Simulation summary

| Crystal | Symmetry | Case | Theory | Remark | Result |
|---|---|---|---|---|---|
| 4H-SiC | P63mc | S on C's site next to a vacancy of C, 4H polytype, charge +2, on the C site with 4 Si at 1.89 Å and the C site with 4 Si at 1.88 to 1.90 Å, atom: C with 4 Si at 1.88 to 1.94 Å, 3.0 Å from the defect | r²SCAN ΔSCF | such values missed their lab check | C 1s core-level shift relative to the same site in the perfect crystal 0.93 eV; C 1s core-level binding energy shift relative to the average over C sites in the perfect crystal 0.95 eV; initial-state C 1s binding-energy shift with respect to the corresponding site in the pristine crystal 1.11 eV; final-state term of the C 1s CLS (referenced to the equivalent site in the defect-free bulk) -0.18 eV |
| the gas-phase protolysis MoO2(OH)Cl + H2O → MoO2(OH)2 + HCl | - | - | ωB97X-D3(BJ) | - | length of the first reactant's molybdenum–chlorine bond undergoing reaction 2.26 Å; Mayer bond index for the Mo-Cl bond that reacts in the first reactant 0.97; Hirshfeld charge of Mo in the first reactant 0.96 e; r(H-O) for the reacting bond of reactant 2 0.96 Å; MBO of the reacting H–O bond in reactant 2 1.00 |